DFT results

Q: What does HISS + transition-state theory with r²SCAN prefactors give for interstitial H in a-InGaZnO₄ at a reduced density of 5.53 g/cm³ (N = 168 atoms, sample 6) (remark: a learned potential made the glass; the activation energy is too high, to judge by measurements)?
A: The Arrhenius Ea of defect diffusivity D, charge +1, 100–400 °C is 1.32 eV and the base-10 logarithm of the diffusivity prefactor D0 in cm²/s in the +1 charge state, 100–400 °C is -2.8.